Computed values

| Compound | System | Theory | Remark | Result |
|---|---|---|---|---|
| H-covered Si0.5Ge0.5(001)-2×1, strained to the lattice of Si (−2.0%) | reaction Si3H8(g) + H* → SiH3* + Si2H6(g) (exchange with a surface group; the molecule's Si atom gives one of its own H atoms to the leaving group, and takes the surface's) at a surface Si atom, 2.36 nm² cell | transition-state theory on r²SCAN+rVV10 | not checked against measurements; a higher saddle may lie on the way; one random arrangement of the alloy | log10 of the rate of crossing the barrier in s⁻¹ (from the gas at 1 Torr, per free site, 400 °C) -10.5; log10 of the rate of crossing the barrier in s⁻¹ (from the gas at 1 Torr, per free site, 600 °C) -7.7; log10 of the rate of crossing the barrier in s⁻¹ (from the gas at 1 Torr, per free site, 800 °C) -6.0; log10 of the rate of crossing the barrier in s⁻¹ (from the gas at 1 Torr, per free site, 1000 °C) -4.7; log10 of the rate constant of crossing the barrier in s⁻¹ (from the adsorbed state, 400 °C) -1.5; log10 of the rate constant of crossing the barrier in s⁻¹ (from the adsorbed state, 600 °C) 1.8 |
| a-SiO₂ with 4.1 OH/nm² | etch step (*O)2SiF2 + HCl(g) → (*O)SiClF2 + *OH (HCl breaking the Si-O back bond; once the site has reacted with 1 HF), at a site where one Si atom starts bonded to F at 1.57, F at 1.58, O at 1.59, O at 1.61 Å, 1.45 nm² cell | transition-state theory on r²SCAN+rVV10 | this method missed its lab check on barriers; one patch of a glass that a learned potential made; one site of one small amorphous model; the surface is metastable, as it has a lower form | log10 of the rate of crossing the barrier in s⁻¹ (from the gas at 1 Torr, per free site, 25 °C) -13.5; log10 of the rate of crossing the barrier in s⁻¹ (from the gas at 1 Torr, per free site, 250 °C) -6.7; log10 of the rate of crossing the barrier in s⁻¹ (from the gas at 1 Torr, per free site, 600 °C) -3.0; log10 of the rate constant of crossing the barrier in s⁻¹ (from the adsorbed state, 25 °C) -10.3; log10 of the rate constant of crossing the barrier in s⁻¹ (from the adsorbed state, 250 °C) -0.9; log10 of the rate constant of crossing the barrier in s⁻¹ (from the adsorbed state, 600 °C) 4.1 |
| Si(111):H | reaction SiH4(g) + H* → SiH3* + H2(g) (exchange with a surface group; the molecule's Si atom gives one of its own H atoms to the leaving group, and takes the surface's) at a surface Si atom, 1.15 nm² cell | transition-state theory on HSE06-D3(BJ)//r²SCAN+rVV10 | not checked against measurements | log10 of the rate of crossing the barrier in s⁻¹ (from the gas at 1 Torr, per free site, 400 °C) -10.6; log10 of the rate of crossing the barrier in s⁻¹ (from the gas at 1 Torr, per free site, 600 °C) -6.7; log10 of the rate of crossing the barrier in s⁻¹ (from the gas at 1 Torr, per free site, 800 °C) -4.2; log10 of the rate of crossing the barrier in s⁻¹ (from the gas at 1 Torr, per free site, 1000 °C) -2.5; log10 of the rate constant of crossing the barrier in s⁻¹ (from the adsorbed state, 400 °C) -3.7 |
| amorphous Al2O3 with 7.2 F per nm² | etch step HCl(g) → Cl (on 1 Al) + H (on 1 O) (HCl splitting its H-Cl bond, starting over Al and O), 1.11 nm² cell | transition-state theory on rev-vdW-DF2//r²SCAN+rVV10 | not checked against measurements; a lower path may exist; a surface atom is also pulled from its site; one patch of a glass that a learned potential made; the surface is metastable, as it has a lower form | log10 of the rate of crossing the barrier in s⁻¹ (from the gas at 1 Torr, per free site, 250 °C) 4.9; log10 of the rate of crossing the barrier in s⁻¹ (from the gas at 1 Torr, per free site, 600 °C) 4.1; log10 of the rate constant of crossing the barrier in s⁻¹ (from the adsorbed state, 25 °C) 6.8; log10 of the rate constant of crossing the barrier in s⁻¹ (from the adsorbed state, 250 °C) 9.5; log10 of the rate constant of crossing the barrier in s⁻¹ (from the adsorbed state, 600 °C) 10.9 |
| hydroxylated rutile SnO2(110), with 4.7 terminal OH and 4.7 bridging OH per nm² | reaction O-GaMe2* + H2O → O-GaMe(OH)* + CH4 (co-reactant's ligand exchange; following O-H* + GaMe3 → O-GaMe2* + CH4; the grafted Ga is bonded to one O and one OH of the surface), 1.29 nm² cell | transition-state theory on rev-vdW-DF2//r²SCAN+rVV10 | r2SCAN+rVV10 missed its lab check on barriers; sensitive to the slab's thickness | log10 of the rate of crossing the barrier in s⁻¹ (from the gas at 1 Torr, per free site, 100 °C) -3.2; log10 of the rate of crossing the barrier in s⁻¹ (from the gas at 1 Torr, per free site, 200 °C) -1.9; log10 of the rate of crossing the barrier in s⁻¹ (from the gas at 1 Torr, per free site, 300 °C) -1.1; log10 of the rate of crossing the barrier in s⁻¹ (from the gas at 1 Torr, per free site, 400 °C) -0.5; log10 of the rate constant of crossing the barrier in s⁻¹ (from the adsorbed state, 100 °C) -2.0; log10 of the rate constant of crossing the barrier in s⁻¹ (from the adsorbed state, 200 °C) 1.3 |
| biaxially strained (−3.0%) clean Ge(001)-(2×1) | reaction SiH2Cl2(g) → SiHCl2* + H* (dissociative adsorption) at the two atoms of one dimer (bare Ge and bare Ge), 2.41 nm² cell | transition-state theory on rev-vdW-DF2//r²SCAN+rVV10 | r2SCAN+rVV10 missed its lab check on barriers | log10 of the rate of crossing the barrier in s⁻¹ (from the gas at 1 Torr, per free site, 300 °C) -1.4; log10 of the rate of crossing the barrier in s⁻¹ (from the gas at 1 Torr, per free site, 400 °C) -0.9; log10 of the rate of crossing the barrier in s⁻¹ (from the gas at 1 Torr, per free site, 500 °C) -0.6; log10 of the rate constant of crossing the barrier in s⁻¹ (from the adsorbed state, 300 °C) 6.4; log10 of the rate constant of crossing the barrier in s⁻¹ (from the adsorbed state, 400 °C) 7.2; log10 of the rate constant of crossing the barrier in s⁻¹ (from the adsorbed state, 500 °C) 7.8 |
| clean Ge(001)-2×1 | reaction AsH3(g) → AsH2* + H* (dissociative adsorption; AsH2 goes to the Ga atom and H to the Ge atom) at the two atoms of one dimer (bare Ge and bare Ga), 2.56 nm² cell | transition-state theory on rev-vdW-DF2//r²SCAN+rVV10 | r2SCAN+rVV10 missed its lab check on barriers; a higher saddle may lie on the way | log10 of the rate of crossing the barrier in s⁻¹ (from the gas at 1 Torr, per free site, 300 °C) 1.6; log10 of the rate of crossing the barrier in s⁻¹ (from the gas at 1 Torr, per free site, 400 °C) 1.8; log10 of the rate of crossing the barrier in s⁻¹ (from the gas at 1 Torr, per free site, 500 °C) 2.0 |
| H-terminated 4H-SiC(0001̄) with bilayer steps | reaction Al(CH3)3(g) + H* → Al(CH3)2* + CH4(g) (exchange with a surface group; the two bonds swap partners) at a surface Si atom at a step's edge, 2.62 nm² cell | transition-state theory on rev-vdW-DF2//r²SCAN+rVV10 | not checked against measurements | log10 of the rate of crossing the barrier in s⁻¹ (from the gas at 1 Torr, per free site, 1100 °C) -3.9; log10 of the rate of crossing the barrier in s⁻¹ (from the gas at 1 Torr, per free site, 1350 °C) -3.2; log10 of the rate of crossing the barrier in s⁻¹ (from the gas at 1 Torr, per free site, 1600 °C) -2.6; log10 of the rate constant of crossing the barrier in s⁻¹ (from the adsorbed state, 1100 °C) 5.8; log10 of the rate constant of crossing the barrier in s⁻¹ (from the adsorbed state, 1350 °C) 6.8; log10 of the rate constant of crossing the barrier in s⁻¹ (from the adsorbed state, 1600 °C) 7.5 |
| hydroxylated monoclinic HfO2(-111), with 2.3 terminal OH and 2.3 bridging OH per nm² | reaction O-MoF5* + H2O → O-MoF4(OH)* + HF (co-reactant's ligand exchange; following O-H* + MoF6 → O-MoF5* + HF; the grafted Mo is bonded to two O of the surface), 1.31 nm² cell | transition-state theory on HSE06-D3(BJ)//r²SCAN+rVV10 | r2SCAN+rVV10 missed its lab check on barriers; a higher saddle may lie on the way; the barrier may be largely the molecule's release from another site; the reference surface relaxed to a lower form | log10 of the rate of crossing the barrier in s⁻¹ (from the gas at 1 Torr, per free site, 400 °C) -3.2; log10 of the rate constant of crossing the barrier in s⁻¹ (from the adsorbed state, 100 °C) -13.7; log10 of the rate constant of crossing the barrier in s⁻¹ (from the adsorbed state, 200 °C) -8.1; log10 of the rate constant of crossing the barrier in s⁻¹ (from the adsorbed state, 300 °C) -4.5; log10 of the rate constant of crossing the barrier in s⁻¹ (from the adsorbed state, 400 °C) -1.9 |
| NH₂/NH-terminated β-Si₃N₄(0001) (6.0 NH₂ nm⁻², 6.0 NH nm⁻²) | reaction N-HfCl2(NH2)* + NH3 → N-HfCl(NH2)2* + HCl (co-reactant's ligand exchange; following N-H* + HfCl4 → N-HfCl3* + HCl and then N-HfCl3* + NH3 → N-HfCl2(NH2)* + HCl; the grafted Hf is bonded to one N and three NH2 of the surface), 1.50 nm² cell | transition-state theory on RPBE//r²SCAN+rVV10 | r2SCAN+rVV10 missed its lab check on barriers; the products lie above the transition state | log10 of the rate of crossing the barrier in s⁻¹ (from the gas at 1 Torr, per free site, 100 °C) -8.9; log10 of the rate of crossing the barrier in s⁻¹ (from the gas at 1 Torr, per free site, 200 °C) -6.6; log10 of the rate of crossing the barrier in s⁻¹ (from the gas at 1 Torr, per free site, 300 °C) -5.0; log10 of the rate of crossing the barrier in s⁻¹ (from the gas at 1 Torr, per free site, 400 °C) -3.9; log10 of the rate constant of crossing the barrier in s⁻¹ (from an intermediate, 100 °C) -0.6; log10 of the rate constant of crossing the barrier in s⁻¹ (from an intermediate, 200 °C) 2.2 |
| clean Si(001)-(2×1) surface with one Sb substituted just below the reaction site | reaction PH3(g) → PH2* + H* (dissociative adsorption) at the two atoms of one dimer (bare Si and bare Si), 2.36 nm² cell | transition-state theory on RPBE//r²SCAN+rVV10 | r2SCAN+rVV10 missed its lab check on barriers | log10 of the rate of crossing the barrier in s⁻¹ (from the gas at 1 Torr, per free site, 400 °C) 1.5; log10 of the rate of crossing the barrier in s⁻¹ (from the gas at 1 Torr, per free site, 600 °C) 1.7; log10 of the rate of crossing the barrier in s⁻¹ (from the gas at 1 Torr, per free site, 800 °C) 1.8; log10 of the rate of crossing the barrier in s⁻¹ (from the gas at 1 Torr, per free site, 1000 °C) 2.0; log10 of the rate constant of crossing the barrier in s⁻¹ (from the adsorbed state, 400 °C) 7.7; log10 of the rate constant of crossing the barrier in s⁻¹ (from the adsorbed state, 600 °C) 8.8 |
| otherwise H-covered Si(001)-2×1 | reaction SiH2Cl2(g) → SiH2Cl* + Cl* (dissociative adsorption; SiH2Cl goes to the P atom and Cl to the Si atom) at the two atoms of one dimer (bare Si and bare P), 2.36 nm² cell | transition-state theory on RPBE//r²SCAN+rVV10 | r2SCAN+rVV10 missed its lab check on barriers; a barrierless path may exist | log10 of the rate of crossing the barrier in s⁻¹ (from the gas at 1 Torr, per free site, 400 °C) -8.7; log10 of the rate of crossing the barrier in s⁻¹ (from the gas at 1 Torr, per free site, 600 °C) -6.2; log10 of the rate of crossing the barrier in s⁻¹ (from the gas at 1 Torr, per free site, 800 °C) -4.7; log10 of the rate of crossing the barrier in s⁻¹ (from the gas at 1 Torr, per free site, 1000 °C) -3.6 |